Computed values

[HSE06 hybrid DFT] Li4N2Zn (11-20) (R-3m, #166), 3.6 Å film: computed lowest direct bandgap = 1.970 eV
[HISS+SOC] CsO3Br (R3m), (11-20) surface, 12.9 Å film: computed lowest direct bandgap = 6.743 eV
[HISS+SOC] CaI3Tl (P21/m, #11), nanosheet, 1 layer: computed lowest direct bandgap = 3.846 eV
[N12-SX] Ba2BrInO3 (P4/nmm, #129): computed lowest direct bandgap = 3.913 eV
[HISS] In2TeSe (Cm): computed lowest direct bandgap = 1.899 eV, harmonic mean of the directional hole effective masses = 0.263 m_e
[HISS] Zn5SSe2Te2 (Cm), (010) surface, 8.2 Å film: computed lowest direct bandgap = 3.202 eV
[HSE12s] ordered Mg0.2Cd0.8S (R3m, #160): computed lowest direct bandgap = 2.453 eV
[DFT (PBEsol)] CdInLiSe3 (Cm, #8): computed lowest direct bandgap = 1.049 eV
[HSE06 hybrid DFT] Ba4BiOP (100) (I4mm, #107), 5.1 Å film: computed lowest direct bandgap = 0.912 eV
[DFT-LDA] ScBiO3 (Pnma): computed lowest direct bandgap = 2.890 eV
[HISS] SeTeW (Pmmn, #59), nanosheet, 2 layers: computed lowest direct bandgap = 1.563 eV
[HISS+SOC] O4SnZr (100) (I-4m2, #119), 7.9 Å film: computed lowest direct bandgap = 5.465 eV
[HISS] F8Ge2Zr (C2/m, #12): computed lowest direct bandgap = 6.441 eV
[HISS] BiBr6CsLi2 (11-20) (R-3, #148), 6.9 Å film: computed lowest direct bandgap = 4.418 eV
[HSE06 hybrid DFT] tetragonal AgCl2Cs: computed lowest direct bandgap = 4.000 eV
[HSE06+D3] Cl6Li2Te (P-31m, #162), nanosheet, 2 layers: computed lowest direct bandgap = 3.750 eV